Computed values

DFT-PBEsol gives CoNbO3 (space group R-3) an average volume per atom of 10.5 A^3/atom. r2SCAN+D3(BJ) gives Sn2HfS2Se4 (space group P3m1) an enthalpy of formation of -0.88 eV per atom. PBEsol+D3(BJ) predicts that CaLa2SnO6 (space group R3) has an average electron effective mass of 0.60 m0. BEEF-vdW gives ZnBiI (space group Cmcm) an average volume per atom of 40.5 A^3/atom. hybrid DFT (HSE06) predicts that Zr3AgZn2 (space group P4/mmm) has a C33 of 136.0 GPa, a C44 of 65.81 GPa, a polycrystalline Poisson's ratio ν (Hill average) of 0.338, a vL (polycrystal) of 4.687 km s⁻¹, a polycrystalline transverse sound velocity of 2.318 km s⁻¹ and a Debye temperature from elastic constants of 290.0 K. DFT (r2SCAN) predicts that BaSrHgP2 (space group Cmc21) has a cell length a of 4.421 angstrom, a cell parameter along the b axis of 17.25 angstrom, a lattice constant c of 7.493 angstrom, a theoretical density of 5.665 g/cc and an average nearest-neighbor distance of 2.856 angstrom. SevenNet-l3i5 (machine-learned potential) predicts that Ca3MgO (space group Pm-3m) has an enthalpy of formation of -1.16 eV per atom. DFT (r2SCAN) predicts that SnGe (space group R-3m) (+1% biaxial strain in the (0001) plane) has an average volume per atom of 29.6 A^3/atom. HISS gives Ag2CdSiSeTe3 (space group Cm) a Debye temperature from elastic constants of 183.8 K. DFT (LDA) gives Pt3SSe3Te2 (space group P3m1) (remark: doubtful: it relaxed to a cell whose proportions differ from the given one's by over 8%) an average volume per atom of 20.4 A^3/atom. DFT (r2SCAN) gives RhB (rhodium monoboride) (space group I41md) a theoretical density of 9.212 g/cc, an average nearest-neighbor distance of 2.189 angstrom, a cell length a of 2.822 angstrom, a lattice constant c of 10.29 angstrom and a mean bond length between the Rh site and its 6 nearest neighbours of 2.189 angstrom. GW (G0W0@HSE06) gives Sc5Ga3N8 (space group Pmmm) a calculated VBM–CBM gap of 1.92 eV. DFT (r2SCAN) predicts that Sc3In3GaN7 (space group R3m) (ε_biax = -1% in the (0001) plane) has an εzz (z normal to the (0001) plane) of 0.467 %. MACE-MPA-0 (machine-learned potential) predicts that In3AlSb2As2 (space group Pmm2) has an average volume per atom of 31.1 A^3/atom. PET-OMAD-S (machine-learned potential) gives Mg2SnGeAs4 (space group I-4) a G_Hill of 21.22 GPa, an E_VRH of 56.00 GPa, a largest normal-mode wavenumber at the simulation cell's Brillouin-zone center of 287.2 cm-1, an E_mix (ref. MgGeAs2 and MgSnAs2, both I-42d) of 2.746 meV atom⁻¹, a polycrystalline Poisson's ratio ν (Hill average) of 0.320 and a vL (polycrystal) of 4.317 km s⁻¹. hybrid DFT (HSE06) gives MnCdZnO3 (space group P-3m1) (remark: not the ground state; doubtful) a calculated VBM–CBM gap of 0.79 eV. DFT (LDA) gives MgLaZn2Ga (space group I-4m2) an enthalpy of formation of -0.38 eV per atom. DFT (r2SCAN) gives Hf2GeN (space group P63/mmc) (fixed Ti2GeN cell) an average nearest-neighbor distance of 2.267 angstrom and a mean bond length between the Hf site and its 3 nearest neighbours of 2.144 angstrom. hybrid DFT (HSE06) predicts that CdO (space group I4/m) has a cell length a of 9.069 angstrom, a lattice constant c of 3.762 angstrom, a theoretical density of 5.514 g/cc and an average nearest-neighbor distance of 2.122 angstrom. In experiments on CdO (Fm-3m), the density is 8.15 g/cm³ (293 K, crystalline). HSE06+BSE predicts that Cs2GeF4Br2 (space group I4/mmm) has a lowest direct exciton binding energy of 2.142 eV, a first bright exciton energy EX of 4.067 eV and a refractive index at 589 nm including excitonic effects of 1.662. DFT-PBEsol gives FeGe2 (iron digermanide) (space group Fmmm) an average volume per atom of 13.7 A^3/atom. DFT-PBEsol predicts that ScAlSi (space group Cmcm) has a bulk resistivity at room temperature of 17.4 μΩ cm. SevenNet-0+D3(BJ) (machine-learned potential) predicts that ScGaZnO4 (space group R3m) (-0.75% biaxial strain in the (0001) plane) has an average volume per atom of 11.4 A^3/atom. hybrid DFT (HSE06) predicts that Ti3Zn2Cd (space group Cmmm) has a near-Fermi-level density of states (DOS, window half-width ≈ 0.2 eV) of 0.430 states/eV per atom, a degree of spin polarisation around EF of 17.84 % and a largest atomic spin magnetic moment of 0.997 Bohr magnetons. GFN1-xTB (tight binding) gives GeSi7 (space group R3) a near-Fermi-level density of states (DOS, window half-width ≈ 0.2 eV) of 0.146 states/eV per atom. GFN1-xTB (tight binding) gives Ga3AlSbP3 (space group Pm) a wavenumber of the lowest-lying optical phonon at the Brillouin zone centre (negative if imaginary) of 34.53 cm-1. DFT (r2SCAN) gives Ag2HgSiSe3Te (space group Cm) (remark: without LO-TO splitting) a highest optical phonon frequency at Γ of 400 cm-1. DFT-PBEsol gives Co2FePd5 (space group I4/mmm) a wavenumber of the lowest-lying optical phonon at the Brillouin zone centre (negative if imaginary) of 108.3 cm-1. DFT-PBEsol predicts that Ta5MoSi2 (space group P-4m2) (remark: doubtful) has a 300 K lattice-scattering resistivity in the basal plane of 98.23 μΩ cm, a c-axis ρe-ph at room temperature of 142.1 μΩ cm, an electron-phonon interaction constant lambda of 1.050 and an electron mean free path λ (300 K) of 1.484 nm. rev-vdW-DF2 gives CsK2Br3 (space group Immm) (at 4 GPa) an average volume per atom of 33.8 A^3/atom. WC predicts that Y2AsN (space group P4/mmm) has a wavenumber of the lowest-lying optical phonon at the Brillouin zone centre (negative if imaginary) of -174.1 cm-1. rVV10 gives MgGa2Ge (space group P4/mmm) a calculated VBM–CBM gap of 0.00 eV.